clean Ru(0001), S atom (in C2H5S; bonded to C, and to 3 Ru of the surface) of the adsorbed product of the step EtSH → SEt* + H* (EtSH dissociates at a bond to H), coverage 0.99 per nm² by r2SCAN+rVV10 (remark: the product may have lower forms) → length of the S–C bond 1.84 Å, shortest S(adsorbate)–Ru(surface) bond length 2.27 Å, max. S-Ru bond length (adsorbate-substrate) 2.29 Å, height h above the top non-H atom of the adsorbate-free slab 1.7 Å
clean Rh(111), S atom (in C2H5S; bonded to C, and to 3 Rh of the surface) of reacted EtSH (split into C2H5S (on Rh) and H (on Rh)), coverage 1.01 per nm² by r2SCAN+rVV10 (remark: other products may be lower) → length of the S–C bond 1.84 Å, shortest S(adsorbate)–Rh(surface) bond length 2.21 Å, max. S-Rh bond length (adsorbate-substrate) 2.23 Å, height h above the top non-H atom of the adsorbate-free slab 1.6 Å